We ran r2SCAN on Zn$_{7}$MgS$_{7}$Se [P3m1] and found that its calculated direct gap E$_{g}$,dir is 2.351 eV. When Mo$_{2}$HfC$_{3}$ [P-3m1] is calculated with BEEF-vdW, the V/N is 11.1 Å^3/atom.